DFT results

| compound | symmetry | system | theory | remark | result |
|---|---|---|---|---|---|
| FePTa | Pnma, orthorhombic | r2SCAN-optimized geometry with lattice parameters b < a < c | DFT (PBEsol) | - | ρ₀λ product along a (constant mean free path approximation) 45.9 ×10⁻¹⁶ Ω m²; b-axis ρ₀λ figure of merit in the constant-mean-free-path approximation 31.4 ×10⁻¹⁶ Ω m²; resistivity–mean free path product for transport along c, constant-λ approximation 40.9 ×10⁻¹⁶ Ω m²; ratio λ/⟨σ⟩ of mean free path to direction-averaged conductivity (constant λ) 38.4 ×10⁻¹⁶ Ω m² |
| aqueous cleavage of the As-O bond of As(OH)2-OAs(OH)2 (a cluster model of the native oxide of a III-V compound of As) by HF | - | with 3 extra explicit water molecules and 1 M etchant, via an associative route other than the lowest route identified | r²SCAN-D4/SMD//B3LYP-D4 | this method missed its lab check | largest free energy barrier at 25 °C measured from the reactants or any preceding minimum 56.0 kJ mol⁻¹ |
| formation of CH3NCCH2* and H* from adsorbed CH3CNCH3 on (010)-oriented ScSi with Sc/Si surface termination (Miller indices for c < a < b) | - | - | rev-vdW-DF2 | - | stretched C-H bond length in the TS geometry (bond breaking) 1.71 Å; magnitude of the TS imaginary frequency with the slab atoms held fixed 860 1/cm; Bader charge on the adsorbate in the transition state (net) -2.00 e; change in forward activation energy on including zero-point energy -0.17 eV |
| gas-phase NiPr2 elimination from AlCl2(NiPr2)⁻ yielding AlCl2⁻ | - | - | ωB97M-V//ωB97X-D3(BJ) | not checked against measurements | energy of dissociation at 0 K 2.16 eV |
| the aqueous cleavage of the Ga-N bond of GaCl2(H2O)-NH2 (a cluster model of GaN) by HBr | - | 3 further explicit waters, etchant at 1 mol/L, its parts already together, a path on which the metal first binds the new group | ωB97M-V/SMD//B3LYP-D4 | this method missed its lab check; the metal has fewer neighbors than in many solids, so may react far more easily than its film; the metal may hold too few waters; ωB97M-V's barriers on metals are below measured ones | largest free energy barrier at 25 °C measured from the reactants or any preceding minimum 50.9 kJ mol⁻¹; log10 of the reaction rate per bond in 1/s from the Eyring equation at 25 °C with the preassociated etchant complex at 1 M 3.9 |
| bare ruthenium(0001) versus amorphous HfO2, OH coverage 6.7 nm⁻² | - | initial uptake of HfCl4 after the inhibitor diethyl sulfide (100 Pa; a full layer wherever it stays), at 10 Pa precursor | transition-state theory on optB88-vdW//r²SCAN+rVV10 (no better than guessing on published processes) | r2SCAN+rVV10 missed its lab check on sticking probabilities; first steps on ideal surfaces, not a film's selectivity; one patch of a glass that a learned potential made; the limits are for a further step that takes 1 s or no time; this approach missed its lab check on selectivity; uptake on HfO2 may be too high; uptake on Ru(0001) is rough | lower bound on the base-10 logarithm of the uptake rate on Ru(0001) relative to HfO2 at 250 °C -9.3; lower bound on the base-10 logarithm of the uptake rate on Ru(0001) relative to HfO2 at 350 °C -10.5; upper estimate of log10 of the uptake rate on Ru(0001) relative to HfO2 at 250 °C 0.0; upper estimate of log10 of the uptake rate on Ru(0001) relative to HfO2 at 350 °C 0.0 |
| cleavage of the Si-N bond in Si(NH2)3-NHSiH3 (Si3N4 cluster model) by aqueous HF in the presence of HCl | - | explicit solvation by 3 extra waters, 1 molar etchant in preassociated form, associative channel, distinct from the lowest channel identified | PBE0-D3(BJ)/SMD//B3LYP-D4 | this method missed its lab check; ωB97M-V's Si-N barriers are far below those from measured etch rates | largest free energy barrier at 25 °C measured from the reactants or any preceding minimum 54.4 kJ mol⁻¹ |
| glassy InGaZnO4 | - | O atom (bonded to 2 In, 1 Ga and 1 Zn; 3.22 Å from the defect) at an O vacancy holding two H (charge +2; as one H on metal and a hydroxyl; the missing O was bonded to 3 In and 1 Zn; nearest metals In at 1.8 Å, Zn at 2.0 Å, In at 2.4 Å, In at 2.6 Å and Ga at 3.5 Å) | r2SCAN meta-GGA | not checked against measurements; a learned potential made the glass; includes a lasting rearrangement of the glass; without the cell's charged background, about 0.2 eV higher per unit of positive charge; with the core hole its sign may differ | initial-state chemical shift of the O 1s binding energy from its mean in the defect-free film 0.17 eV; ΔEB(O 1s, initial state) with respect to the same site in the defect-free cell 0.10 eV |